compound, symmetry, case, method, result
TiWCo6, "P-6m2, no. 187", -, DFT-PBEsol, unit-cell edge length a 5.024 angstrom; lattice constant c 4.047 angstrom; density 10.99 g/cm^3; mean NN distance 2.439 angstrom
Al3PSb2, "I-4m2, no. 119", +2.25% shear deformation between [001] and [100], DFT-PBEsol, hole effective mass mh* harmonically averaged over directions 0.211 m_e; total energy per atom referenced to zero strain 1.676 meV atom⁻¹; τ 0.915 GPa